Simulation summary

Compound & Case & Method & Remark & Result \\
\hline
16-formula-unit anatase TiO$_{2}$ cell containing 1 Al_Ti and 1 Cl_O & minimum-energy configuration among those examined, symmetry P1, at zero applied stress & r²SCAN+rVV10 & not checked against measurements & ⟨Ti–X⟩ bond length 1.945 Å; ECN of Ti 5.8; ⟨Al–X⟩ bond length 1.884 Å; ECN of Al 5.1 \\
anatase TiO2 with 1 Sr for Ti and 2 F for O in 8 formula units & lowest arrangement found, stress-free, space group P-42m & r²SCAN+rVV10 & not checked against measurements & ⟨Ti–X⟩ bond length 1.922 Å; ECN of Ti 5.6; ⟨Sr–X⟩ bond length 2.483 Å; ECN of Sr 6 \\